- PrCo9Si4 (I4/mcm): r2SCAN states at the Fermi level 0.39 per eV per atom
- Y2RuCu (Fm-3m): r2SCAN states at the Fermi level 0.54 per eV per atom
- Pd<sub>9</sub>In<sub>2</sub>Bi (P4/mmm, #123): r2SCAN states at the Fermi level 0.56 per eV per atom
- LaMn<sub>2</sub>As<sub>2</sub> (I4/mmm, #139): r2SCAN states at the Fermi level 0.41 per eV per atom
- Mg<sub>15</sub>Zr (P-6m2, #187): r2SCAN states at the Fermi level 0.42 per eV per atom
- BaLa<sub>2</sub>VN<sub>4</sub> (Cmcm, #63): r2SCAN states at the Fermi level 0.40 per eV per atom
- Ca3Y3MgTe8 (R-3m): r2SCAN+rVV10 states at the Fermi level 0.23 per eV per atom
- TaMn<sub>3</sub>Ni<sub>12</sub> (P4/mmm, #123): r2SCAN states at the Fermi level 0.55 per eV per atom